With PBEsol, we obtain for CaPtZn3 [Cmcm] a lowest optical phonon frequency at Γ (imaginary shown as negative) of 45.48 cm-1.

Calculations on intermetallic HfAu5 [C2/m] with PBEsol yield a lowest optical phonon frequency at Γ (imaginary shown as negative) of 58.94 cm-1.

Calculations on Sn2BiSbTe5 [Cm] with PET-OMat-S (machine-learned potential) yield a lowest optical phonon frequency at Γ (imaginary shown as negative) of 11.38 cm-1.

With MACE-MPA-0+D3(BJ) (machine-learned potential), we obtain for indium gallium aluminum antimonide (In3GaAlSb5) [Imm2] a lowest optical phonon frequency at Γ (imaginary shown as negative) of 37.26 cm-1.

Calculations on Ru2GeSn [P4/mmm] with MACE-MPA-0 (machine-learned potential) yield a lowest optical phonon frequency at Γ (imaginary shown as negative) of 83.87 cm-1.

With PBEsol, we obtain for potassium barium antimonide (KBaSb) [F-43m] a lowest optical phonon frequency at Γ (imaginary shown as negative) of 93.28 cm-1.

With PET-OMat-S (machine-learned potential), we obtain for platinum copper germanide (Pt2Cu5Ge) [Pbam] a lowest optical phonon frequency at Γ (imaginary shown as negative) of 51.58 cm-1.

Calculations on hafnium titanium vanadium nitride (Hf2TiVN4) [R-3m] with PBEsol yield a lowest optical phonon frequency at Γ (imaginary shown as negative) of 92.80 cm-1.

With PBEsol, we obtain for intermetallic Zr2NbIn [P4/mmm] a lowest optical phonon frequency at Γ (imaginary shown as negative) of 131.9 cm-1.

Calculations on intermetallic VRh3Ga2 [P4/mmm] with PBEsol yield a lowest optical phonon frequency at Γ (imaginary shown as negative) of 92.29 cm-1.

Calculations on Cd3ZnS3Te [R3m] with PBEsol yield a lowest optical phonon frequency at Γ (imaginary shown as negative) of 43.63 cm-1.

Calculations on sodium calcium cobalt hydride (NaCaCoH6) [F-43m] with SevenNet-0 (machine-learned potential) yield a lowest optical phonon frequency at Γ (imaginary shown as negative) of -214.2 cm-1.

With EAM (force field), we obtain for intermetallic Pd2Ag2Al [I4/mmm] (remark: doubtful: it relaxed to a cell whose proportions differ from the given one's by over 8%) a lowest optical phonon frequency at Γ (imaginary shown as negative) of 63.83 cm-1.

Calculations on intermetallic RhPdZnGa [F-43m] with PBEsol yield a lowest optical phonon frequency at Γ (imaginary shown as negative) of 153.1 cm-1.

Calculations on PdAgZnIn [F-43m] with GAM yield a lowest optical phonon frequency at Γ (imaginary shown as negative) of 116.6 cm-1.

Calculations on Ba3AuAg3 [C2/m] with PBEsol yield a lowest optical phonon frequency at Γ (imaginary shown as negative) of 24.85 cm-1.

With PBEsol, we obtain for AgIn4 [I4/m] a lowest optical phonon frequency at Γ (imaginary shown as negative) of 18.02 cm-1.

With PBEsol, we obtain for HgZn2SSe2 [Cm] a lowest optical phonon frequency at Γ (imaginary shown as negative) of 34.79 cm-1.

With MACE-MPA-0 (machine-learned potential), we obtain for Sc2MnC2 [C2/m] a lowest optical phonon frequency at Γ (imaginary shown as negative) of 62.88 cm-1.

With PBEsol, we obtain for intermetallic WRh3 [Pmmn] a lowest optical phonon frequency at Γ (imaginary shown as negative) of 127.2 cm-1.

Calculations on intermetallic TaNbCrRu [P4mm] with PBEsol yield a lowest optical phonon frequency at Γ (imaginary shown as negative) of 112.4 cm-1.

With PBEsol, we obtain for intermetallic NbPt6Ni2 [C2/m] a lowest optical phonon frequency at Γ (imaginary shown as negative) of 100.7 cm-1.

Calculations on Nb8Au [I4/mmm] with PBEsol yield a lowest optical phonon frequency at Γ (imaginary shown as negative) of 98.59 cm-1.

With PBEsol, we obtain for calcium nickel carbide (Ca2NiC2) [P-3m1] a lowest optical phonon frequency at Γ (imaginary shown as negative) of 61.46 cm-1.

Calculations on intermetallic La3Pd6Zn2Al [P-3m1] with PET-OMAD-S (machine-learned potential) yield a lowest optical phonon frequency at Γ (imaginary shown as negative) of 31.09 cm-1.

Calculations on yttrium silver selenide (Y2AgSe) [Cmcm] with PET-OMat-S (machine-learned potential) yield a lowest optical phonon frequency at Γ (imaginary shown as negative) of 45.94 cm-1.

With MACE-MPA-0 (machine-learned potential), we obtain for SrZn2InGa [Imm2] a lowest optical phonon frequency at Γ (imaginary shown as negative) of 61.87 cm-1.

Calculations on intermetallic Au3Cu2 [I4/mmm] with EAM (force field) yield a lowest optical phonon frequency at Γ (imaginary shown as negative) of 58.42 cm-1.

With PET-OMat-S (machine-learned potential), we obtain for MnAl2Ge [Cmcm] a lowest optical phonon frequency at Γ (imaginary shown as negative) of 79.52 cm-1.

Calculations on GaAl2As2Sb [Imm2] with PBEsol yield a lowest optical phonon frequency at Γ (imaginary shown as negative) of 65.41 cm-1.

Calculations on lithium tantalum oxide (Li2TaO3) [C2/m] with PBEsol yield a lowest optical phonon frequency at Γ (imaginary shown as negative) of 115.1 cm-1.

With MACE-MPA-0 (machine-learned potential), we obtain for Sc5SbSe5 [C2/m] a lowest optical phonon frequency at Γ (imaginary shown as negative) of 61.04 cm-1.